Computed values

Q: What does LAK on r²SCAN geometries give for an O atom (neighbours Zn at 1.94 Å (which has 3 O), Zn at 1.96 Å (4 O), Zn at 2.11 Å (4 O), Zn at 2.26 Å (4 O); 2.72 Å from the defect) at an O vacancy (charge 0; the missing O was bonded to 1 In, 1 Ga and 2 Zn; nearest metals Ga at 1.7 Å, Zn at 1.7 Å, In at 1.8 Å, Zn at 2.3 Å and In at 3.4 Å) in non-crystalline In–Ga–Zn oxide with [In]:[Ga]:[Zn] = 1:1:2 (remark: such values missed their lab check; a learned potential made the glass)?
A: The ¹⁷O quadrupolar coupling constant C_Q is 1.85 MHz and the η (EFG) is 0.67.

Task: estimate the optB88-vdW//rev-vdW-DF2 result for the surface reaction HCOOH_ads → COOH_ads + H_ads on Mo(110) with 7.1 × 10¹⁴ cm⁻² of preadsorbed F (1.12 nm² surface supercell) (remark: not checked against measurements; the layer rearranges into a higher form than its reference, and a lower one may exist).
Answer: ΔE of reaction with adsorbates at infinite separation -0.13 eV

Task: estimate the DFT-HSE06 result for N on As's site in free-standing monolayer arsenene (buckled honeycomb) (remark: depends on the cell's size; such values missed their lab check).
Answer: transition level ε(1-/0) measured from the VBM 2.41 eV, transition level ε(1-/0) measured down from the CBM -0.13 eV and vacuum-aligned ε(0/-1) -3.45 eV

Task: estimate the r²SCAN-D4/SMD//B3LYP-D4 result for the breaking of the In-As bond in a cluster model of InAs, In(OH)2(H2O)-AsH2, on reaction with HCl in the aqueous phase (1 M pre-complexed etchant, +3 explicit H2O, new metal-ligand bond forms first) (remark: this method missed its lab check; includes the metal's uptake of water; the metal may hold too few waters).
Answer: Gibbs free energy of association of the separated reactants into the reactant complex at 25 °C -54.5 kJ/mol, relative Gibbs energy of TS1 (In-Cl formation, 25 °C, separated reactants taken as zero) -38.6 kJ/mol, relative free energy ΔG of IM1 at 25 °C (bond still intact, new ligand other than water at the metal centre, separated reactants taken as zero) -75.1 kJ/mol, TS2 free energy referenced to the free reactants (H-transfer step, T = 25 °C) 14.5 kJ/mol, ΔG of the second intermediate vs. separated reactants (bond intact, new ligand other than H2O on the metal, 25 °C) -23.9 kJ/mol and Gibbs free energy of TS3 (In-As bond cleavage) relative to the separated reactants at 25 °C -8.5 kJ/mol

Q: What does transition-state theory on RPBE//r²SCAN+rVV10 give for the reaction O-MoCl3(OH)* + H2O → O-MoCl2(OH)2* + HCl (co-reactant's ligand exchange; following O-H* + MoCl5 → O-MoCl4* + HCl and then O-MoCl4* + H2O → O-MoCl3(OH)* + HCl; the grafted Mo is bonded to one O of the surface) on alpha-cristobalite SiO2 (101) surface, single silanol coverage 4.9 /nm² (surface cell area 1.63 nm²) (remark: r2SCAN+rVV10 missed its lab check on barriers; the products lie above the transition state)?
A: The log10 k_ads→TS (k in s⁻¹) at 400 °C is 7.1.

Q: What does DFT-PBEsol give for a N substitutional on O in B1 MgO (charge state -1)?
A: The isotropic on-site force constant of N is 18.4 eV/Å².

Task: estimate the RPBE on r²SCAN+rVV10 geometries result for one Ti atom on suspended single-layer h-BN with a 21.8° tilt GB made of 5-7 rings, B-B bonded (remark: not checked against measurements; assumes that the spin changes freely).
Answer: penetration barrier from above, relative to the landing site 1.96 eV and Ea for penetration of the sheet from below, from the landing site 1.96 eV

Task: estimate the ωB97X-D3(BJ) result for gaseous ScCl3(NCMe)⁻ (doublet, anion of: (acetonitrile)trichloroscandium).
Answer: scandium–chlorine distance (centre to ligand) 2.357 Å, Sc–N distance 2.028 Å, smallest Cl–Sc–Cl bond angle 109 °, widest angle at scandium between two Sc–Cl bonds 112 °, min ∠Cl-Sc-N 108 ° and ∠(Cl–Sc–N)_max 109 °

Q: What does DFT-r2SCAN give for a La substitutional on Ge in quartz-type GeO2 (remark: this charge state isn't settled)?
A: The distance between La and its nearest neighbor O in the +3 charge state is 2.20 Å, the La dopant offset from the lattice site at q = +3 is 2.08 Å, the distance between La and its nearest neighbor O in the +1 charge state is 2.21 Å, the La dopant offset from the lattice site at q = +1 is 1.45 Å, the distance between La and its nearest neighbor O in the 0 charge state is 2.22 Å and the La dopant offset from the lattice site at q = 0 is 0.58 Å.

Q: What does HSE06 on r²SCAN geometries give for an O atom (bonded to 1 In, 1 Ga and 1 Zn; 2.87 Å from the defect) at interstitial H (charge +1; as a hydroxyl; nearest metals In at 2.4 Å, Zn at 2.5 Å, Zn at 2.6 Å, In at 2.6 Å and Ga at 2.7 Å) in amorphous InGaZnO4 (remark: such values missed their lab check; a learned potential made the glass)?
A: The ¹⁷O quadrupolar coupling constant C_Q is 5.63 MHz.

Task: estimate the PBE0-D3(BJ) result for gaseous [Sc(NHMe)3]2.
Answer: dipole moment 0.01 D, HOMO level -5.93 eV, theoretical E_LUMO − E_HOMO 5.35 eV, zero point energy 840.0 kJ/mol, S°_298 714 J/(mol K) and harmonic frequency of the strongest IR band 2974 cm^-1

Task: estimate the transition-state theory on rev-vdW-DF2//r²SCAN+rVV10 result for the reaction SiH2Cl* + H* → SiH2* + HCl(g) (elimination from an adsorbed fragment; the group's Cl leaves with the other site's H, and its Si atom bonds to that site) at an atom of a step's edge and a top atom bonded to it (C-SiH2Cl and Si-H) on otherwise H-passivated 4H-SiC(0001) surface with bilayer-high steps (surface cell area 2.62 nm²) (remark: not checked against measurements).
Answer: base-10 logarithm of the rate constant (s⁻¹) at 1100 °C, with the start of the path as the reference state 4.6, base-10 logarithm of the rate constant (s⁻¹) at 1350 °C, with the start of the path as the reference state 6.1 and base-10 logarithm of the rate constant (s⁻¹) at 1600 °C, with the start of the path as the reference state 7.2